{"compound": "AgBC4PN3", "space_group": "R3m", "system": "+1.2% uniaxial deformation along [11-20]", "method": "HSE", "mean electron mass [m_e]": 3.18}
{"compound": "NaCl-type InTe", "method": "r²SCAN", "density of states within about 0.2 eV of the Fermi level [states/eV per atom]": 0.472, "mean Fermi velocity [10⁵ m/s]": 9.632}
{"compound": "C3H9Br2IS", "space_group": "C2/c", "method": "HSE", "longest distance from H to its first shell of neighbours [Å]": 1.090}
{"compound": "C12H8N2O4", "space_group": "P-1", "method": "HSE06+D3", "theoretical smallest direct gap [eV]": 3.600}
{"compound": "CoPtPd2Si4", "space_group": "Pm", "method": "r²SCAN+rVV10", "remark": "doubtful: it includes the strain energy of another functional's geometry", "energy of formation [eV/atom]": -0.6}
{"compound": "Co3AgCu2", "space_group": "P3m1", "method": "MACE-MPA-0 (machine-learned potential)", "shear modulus (Hill average) [GPa]": 61.48, "Young's modulus (Hill average) [GPa]": 161.3, "elastic constant C11 [GPa]": 263.5, "elastic constant C12 [GPa]": 119.5, "elastic constant C13 [GPa]": 70.86, "elastic constant C33 [GPa]": 245.3}
{"compound": "Ir3Al", "space_group": "I4/mcm", "system": "(001)-plane biaxial strain: +2%", "method": "DFT-LDA", "density of states within about 0.2 eV of the Fermi level [states/eV per atom]": 0.859}
{"compound": "ZrNiGe", "space_group": "P4/nmm", "system": "at 15 GPa", "method": "DFT-LDA", "density of states within about 0.2 eV of the Fermi level [states/eV per atom]": 0.492}
{"compound": "ReFeRhGe", "space_group": "F-43m", "method": "MACE-MPA-0 (machine-learned potential)", "lowest optical phonon at the zone centre (negative if imaginary) [cm⁻¹]": 95.94}
{"compound": "GaBSi4As2", "space_group": "I-4", "method": "r²SCAN", "theoretical smallest direct gap [eV]": 0.267}
{"compound": "Sc2CF2", "space_group": "R-3m", "method": "rev-vdW-DF2", "remark": "doubtful", "hole mass (harmonic mean over directions) [m_e]": 1.070}
{"compound": "LaLu3As4", "space_group": "Cmmm", "method": "GGA-PBEsol", "density of states within about 0.2 eV of the Fermi level [states/eV per atom]": 0.123}